First-principles data

Compound, Space group, System, Functional, Frequency below which phonons contribute 50% of κL [cm-1], Frequency below which phonons contribute 90% of κL [cm-1]
AlAsSSi, #156, temperature: 600 K, r2SCAN+rVV10, 70, 138